Compound & Functional & Remark & Migration energy of the substitutional silicon–tungsten vacancy complex along [1$\bar{1}$0] [eV] & Migration energy of the substitutional silicon–tungsten vacancy complex along [22$\bar{1}$] [eV] & E$_m$^[1$\bar{1}$0] (Si interstitial/interstitialcy) [eV] \\
\hline
intergranular diffusion of Si along the Σ9 (114)[1$\bar{1}$0] symmetric tilt boundary in bcc W & DFT-r2SCAN & this method missed its lab check & 2.04 & 3.25 & 1.56 \\